Task: estimate the DFT-HSE06 result for the neutral point defect V_As in NiNb4As (space group P4/mcc, #124) (relative to the pure elements, supercell of 24 atoms) (remark: doubtful: it includes the strain energy of another functional's geometry).
Answer: ΔEf 2.5 eV

Q: What does rMS-RPBEl give for the neutral point defect V_Ta in Ta2WTi2C5 (space group R-3m, #166) (relative to the pure elements, supercell of 40 atoms) (remark: doubtful: it includes the strain energy of another functional's geometry)?
A: The ΔEf is 5.0 eV.

Q: What does TM give for a neutral Mg vacancy (site 2 of 2) in MgCrO4 (space group C2/m) (24-atom cell, from the pure elements) (remark: doubtful: it includes the strain energy of another functional's geometry)?
A: The ΔEf is 9.1 eV.

Q: What does SevenNet-0 (machine-learned potential) give for a neutral O interstitial in Sn3Si5 (space group Pm) (32-atom cell, Sn-rich)?
A: The ΔEf is -2.6 eV.

Q: What does PET-OMat-S (machine-learned potential) give for the neutral point defect Sb_i in Au5SiSb (space group P4/mmm, #123) (relative to the pure elements, supercell of 28 atoms)?
A: The ΔEf is 1.7 eV.

Q: What does PET-MAD-S 1.6 (machine-learned potential) give for a neutral Sc vacancy in ScHfN2 (space group R-3m) (28-atom cell, from the pure elements)?
A: The ΔEf is 3.5 eV.

Q: What does DFT (LDA) give for the neutral point defect Se_Te (site 2 of 2) in Cd5SeTe4 (space group I-4m2, #119) (relative to the pure elements, supercell of 30 atoms)?
A: The ΔEf is -0.3 eV.

Task: estimate the DFT-PBEsol result for the neutral point defect Fe_i in FeSb4 (space group C2221, #20) (supercell of 30 atoms, under iron-rich conditions).
Answer: ΔEf 1.0 eV

Q: What does DFT-PBEsol give for a neutral Ir vacancy (site 1 of 3) in La2Ir4CuSi3 (space group P-4m2) (30-atom cell, from the pure elements)?
A: The ΔEf is 2.8 eV.

Q: What does PET-OMAD-S (machine-learned potential) give for the neutral point defect V_Se (site 1 of 2) in Pt2S2SeTe (space group P3m1, #156) (relative to the pure elements, supercell of 36 atoms) (remark: doubtful: it includes the strain energy of another functional's geometry)?
A: The ΔEf is 1.9 eV.

Task: estimate the DFT-r2SCAN result for the neutral point defect V_O in portlandite CaH2O2 (relative to the pure elements, supercell of 45 atoms).
Answer: ΔEf 4.2 eV

Task: estimate the r2SCAN+rVV10 result for the neutral point defect V_O (site 8 of 8) in Zn7MgO8 (space group Cm, #8) (relative to the pure elements, supercell of 32 atoms).
Answer: ΔEf 4.3 eV

Q: What does DFT (LDA) give for a neutral Mo vacancy in TiMoS3Se (space group R3m) (24-atom cell, from the pure elements) (remark: doubtful: it includes the strain energy of another functional's geometry)?
A: The ΔEf is 5.7 eV.

Task: estimate the DFT-HSE06 result for the neutral point defect S_Ni in Ni4CoFeS8 (space group I-4m2, #119) (relative to the pure elements, supercell of 28 atoms) (remark: doubtful: it includes the strain energy of another functional's geometry).
Answer: ΔEf 3.5 eV

Q: What does PET-OMat-S (machine-learned potential) give for the neutral point defect Si_Al in Al3PdLa3Si2 (space group P31m, #157) (relative to the pure elements, supercell of 27 atoms)?
A: The ΔEf is 0.5 eV.

Task: estimate the r2SCAN+rVV10 result for the neutral point defect V_Ga (site 1 of 3) in Ga3InP3As (space group R3m, #160) (relative to the pure elements, supercell of 32 atoms) (remark: doubtful).
Answer: ΔEf 2.5 eV

Q: What does DFT (LDA) give for a neutral Sn vacancy in Cu2ZnSnSeTe3 (space group Cm) (32-atom cell, from the pure elements) (remark: doubtful: it includes the strain energy of another functional's geometry)?
A: The ΔEf is 2.3 eV.

Q: What does DFT-PBEsol give for the neutral point defect V_N (site 6 of 7) in Al8N7P (space group Cm, #8) (relative to the pure elements, supercell of 32 atoms)?
A: The ΔEf is 4.1 eV.

Task: estimate the DFT-HSE06 result for a neutral As vacancy in HfNi7As2 (space group I4/mmm) (50-atom cell, from the pure elements) (remark: doubtful: it includes the strain energy of another functional's geometry).
Answer: ΔEf 2.5 eV

Q: What does DFT (LDA) give for the neutral point defect O_i in perovskite ZrLaNO2 (relative to the pure elements, supercell of 40 atoms) (remark: doubtful: it includes the strain energy of another functional's geometry)?
A: The ΔEf is -1.9 eV.

Task: estimate the r2SCAN+D3(BJ) result for the neutral point defect V_P in AsP (space group P3m1, #156) (supercell of 36 atoms, under arsenic-rich conditions).
Answer: ΔEf 1.6 eV

Task: estimate the DFT-HSE06 result for the neutral point defect V_Ge (next to 1 Ge, 2 Rh and 2 Ru) in RhRu3La2Ge4 (space group P-4m2, #115) (relative to the pure elements, supercell of 30 atoms) (remark: doubtful: it includes the strain energy of another functional's geometry).
Answer: ΔEf 4.2 eV

Task: estimate the DFT-HSE06 result for the neutral point defect V_Po in La4PoTe3 (space group Pm-3m, #221) (relative to the pure elements, supercell of 32 atoms) (remark: doubtful: it includes the strain energy of another functional's geometry).
Answer: ΔEf 3.5 eV

Q: What does mBEEF give for the neutral point defect O_i in double perovskite InNaCs2Br6 (relative to the pure elements, supercell of 30 atoms) (remark: doubtful: it includes the strain energy of another functional's geometry)?
A: The ΔEf is 0.3 eV.